molybdenum titanium selenide (Mo$_2$TiSe$_6$) (space group P$\bar{3}$1m, No. 162), lattice fixed to that of Zr$_2$TiSe$_6$
functional: r2SCAN+rVV10
DOS near E$_F$ (about ±0.2 eV): 0.572 states/eV per atom
spin polarization ratio near the Fermi energy: 97.25 %
largest on-site spin moment: 1.884 Bohr magnetons

intermetallic Pt$_5$Ag (space group P4/mmm, No. 123), +1.6% biaxial (100) strain at constant perpendicular cell length
functional: EAM (force field)
strain-induced change in total energy: 10.15 meV/atom
average in-plane stress (tensile positive): 6.261 GPa

p-chloranil (C$_6$Cl$_4$O$_2$), at p = 3 GPa
functional: SevenNet-l3i5+D3(BJ) (machine-learned potential)
min. optical phonon freq. at Γ (imag. as negative): 33.73 cm⁻¹

Ag2 Hg1 Se1 Si1 Te3 (space group Cm, No. 8)
functional: r²SCAN
min. optical phonon freq. at Γ (imag. as negative): 22.18 cm⁻¹

ordered RuAs$_{1.5}$P$_{0.5}$ (space group Pm, No. 6), +2.4% biaxial (001) strain at constant perpendicular cell length
functional: r2SCAN0
calculated bandgap energy: 1.6 eV

intermetallic Ti$_3$MoAl$_2$ (space group P$\bar{3}$m1, No. 164), -0.75% [0001] uniaxial strain
functional: vdW-DF-C09
calculated bandgap energy: 0.0 eV

V3Cr3Ge2 (space group R32)
functional: PBEsol
enthalpy of formation: -0.3 eV per atom

intermetallic Rb$_2$K$_2$CdBi$_2$ (space group R$\bar{3}$m, No. 166)
functional: SCAN
harmonic mean of the directional hole effective masses: 1.250 m₀

Ag1 Au4 Ca2 In6 Y4 Zn1 (space group Imm2, No. 44)
functional: HSE06
volume: 23 Å^3/atom

intermetallic ScIrRh$_2$ (space group P4/mmm, No. 123)
functional: LAK
volume: 16 Å^3/atom

KMnSb (space group P4/nmm)
functional: LDA
total magnetic moment per atom: 0.0 μB/atom

Au1 Ga1 S1 Te1 (space group Cc, No. 9)
functional: r²SCAN
speed of sound (shear waves, polycrystal): 1.468 km s⁻¹
elastic Debye temperature θ$_D$: 163.7 K

intermetallic Pt$_4$Co$_4$Ga (space group I4/mmm, No. 139)
functional: HSE06
remark: doubtful: it includes the strain energy of another functional's geometry
enthalpy of formation: -0.4 eV per atom

In3As2Sb (space group P31m)
functional: r²SCAN
enthalpy of formation: -0.3 eV per atom

cadmium rhodium fluoride (CdRhF$_6$) (space group P$\bar{3}$1c, No. 163)
functional: GAM
DOS near E$_F$ (about ±0.4 eV): 0.557 states/eV per atom
spin polarization ratio near the Fermi energy: -75.95 %
largest on-site spin moment: 0.679 Bohr magnetons

intermetallic Mn$_4$PtNi$_5$ (space group C2/m, No. 12)
functional: r²SCAN
calculated bandgap energy: 0.0 eV